Task: estimate the r2SCAN+U result for the (001) surface of tetragonal WO3 (P4/ncc).
Answer: γ$_{surf}$ 0.4 J/m2

Task: estimate the PBEsol result for Mg$_3$B$_4$O (#166).
Answer: intrinsic (phonon-limited) resistivity along the easy transport direction at 300 K 10.69 μΩ-cm, maximum-to-minimum directional resistivity ratio 6.31, ρ$_{ph}$(77 K) from Ziman's resistivity formula 0.27 μΩ-cm, phonon-limited temperature coefficient of resistivity α (300 K) 0.621 % per K, τ$_{Drude}$(300 K) 14.7 fs and DFT-PBEsol intraband plasma frequency 4.74 eV

Q: What does r²SCAN give for Sc$_3$ZnO (#221)?
A: The bulk modulus K is 109 GPa.

Task: estimate the r²SCAN result for ordered AuCd$_{0.75}$Zn$_{0.25}$ (#164).
Answer: degree of current spin polarization (negative when minority-spin dominated) 0.00 %, ħω_p (minimum over directions) 6.20 eV, maximum directional plasma frequency ω$_p$,max 7.61 eV, resistivity–mean free path product 11.0 10⁻¹⁶ Ω m², resistivity × electron MFP, best axis 10.0 10⁻¹⁶ Ω m² and worst-axis ρλ product 13.5 10⁻¹⁶ Ω m²

Task: estimate the LDA result for CdIn (#166).
Answer: bulk modulus K 55 GPa

Q: What does r2SCAN+rVV10 give for Bi$_2$O$_2$Te (#139)?
A: The density ρ is 9.58 g/cc, the signed distance to the hull of all other phases (positive above) is -32 meV per atom and the E$_{coh}$ per atom is 3.68 eV per atom.

Task: estimate the r²SCAN result for MgNiO$_3$ (#148).
Answer: density ρ 4.69 g/cc, signed distance to the hull of all other phases (positive above) 16 meV per atom and E$_{coh}$ per atom 4.72 eV per atom

Q: What does r2SCAN, from the optical spectrum give for Ti3Si2N6 (P-3m1)?
A: The Drude plasma energy ħω_p is 3.01 eV.

Task: estimate the r²SCAN result for Si$_{11}$As$_4$ (#164).
Answer: density ρ 3.03 g/cc, signed distance to the hull of all other phases (positive above) 25 meV per atom and E$_{coh}$ per atom 4.23 eV per atom

Task: estimate the r2SCAN+U result for Mo$_2$O$_3$ (#167).
Answer: shear modulus μ 59 GPa and E 161 GPa

Q: What does r²SCAN give for Rb$_6$BaSnNb$_6$O$_{21}$ (#146)?
A: The bulk modulus K is 114 GPa.

Q: What does HSE06 give for ordered RbInTe$_{0.5}$S$_{1.5}$ (#42)?
A: The calculated E$_g$^dir is 2.91 eV.